Computed values

## amorphous In-Zn oxide (In:Zn = 1:1), Zn atom (bonded to 4 O; 3.24 Å from the defect) at an O vacancy holding two H (charge 0; as two H on metals; the missing O was bonded to 3 In and 1 Zn; nearest metals Zn at 1.9 Å, In at 2.1 Å, In at 2.2 Å, In at 2.8 Å and In at 3.0 Å)
r2SCAN meta-GGA results
remark: such values missed their lab check; a learned potential made the glass
quadrupole coupling C_Q of ⁶⁷Zn: -16.7 MHz
field-gradient asymmetry η: 0.86

## amorphous oxide of Ga and Zn in the atomic ratio 1:5, Zn atom (bonded to 3 O and 1 H; to 4 O without the defect; 1.64 Å from the defect) at an O vacancy holding two H (charge 0; as two H on metals; the missing O was bonded to 4 Zn; nearest metals Zn at 1.6 Å, Zn at 2.1 Å, Zn at 2.1 Å, Zn at 2.7 Å and Zn at 3.5 Å)
LAK on r2SCAN geometries results
remark: such values missed their lab check; a learned potential made the glass; includes a lasting rearrangement of the glass
quadrupole coupling C_Q of ⁶⁷Zn: 15.8 MHz